Task: estimate the rVV10 result for HfMo3S6Te2 (space group P3m1, no. 156).
Answer: lowest zone-center optical phonon frequency (negative if imaginary) 13.53 cm^-1

Task: estimate the DFT-PBEsol result for KGeO6I (space group P312, no. 149).
Answer: mean atomic volume 14.8 Å³ per atom

Task: estimate the DFT-PBEsol result for ordered In0.75Al0.25N (space group Pm, no. 6).
Answer: lowest zone-center optical phonon frequency (negative if imaginary) 86.17 cm^-1

Q: What does DFT-HSE06 give for gallium(III) antimonide-I (+1% biaxial strain parallel to (001))?
A: The mean atomic volume is 29.2 Å³ per atom.

Task: estimate the DFT-PBEsol result for titanium molybdenum gallium carbide (TiMo3Ga2C2) (space group P3m1, no. 156).
Answer: room-temperature resistivity 33.7 μΩ cm

Q: What does r²SCAN+rVV10 give for ordered Hf0.75Ti0.25N (space group Pmmm, no. 47)?
A: The mean atomic volume is 11.1 Å³ per atom.

Q: What does DFT-PBEsol give for magnesium hafnium oxide (Mg2HfO4) (space group C2/m, no. 12)?
A: The lowest zone-center optical phonon frequency (negative if imaginary) is 135.2 cm^-1, the average ε∞ is 3.449 and the mean long-wavelength refractive index is 1.857.

Task: estimate the HSE12 result for GaAl2As3 (space group I-4m2) (-1.2% biaxial strain in the (110) plane).
Answer: theoretical smallest valence-to-conduction band gap at the same k-point 2.353 eV

Task: estimate the r²SCAN+D3(BJ) result for potassium gold copper sulfide (K2AuCuS2) (space group C2/m, no. 12).
Answer: lowest zone-center optical phonon frequency (negative if imaginary) 40.88 cm^-1, average ε∞ 4.699 and mean long-wavelength refractive index 2.168

Task: estimate the DFT-PBEsol result for magnesium lead tin telluride (MgPbSn2Te4) (space group P2/m, no. 10).
Answer: formation energy -0.42 eV/atom

Task: estimate the DFT-r2SCAN result for sodium bismuth zirconium oxide (NaBiZr2O6) (space group R3, no. 146).
Answer: hole effective mass mh* harmonically averaged over directions 3.543 m₀

Task: estimate the DFT-HSE06 result for La2Zn2AsSbO2 (space group P4mm, no. 99) (+2.4% biaxial strain parallel to (001)).
Answer: lowest zone-center optical phonon frequency (negative if imaginary) 49.61 cm^-1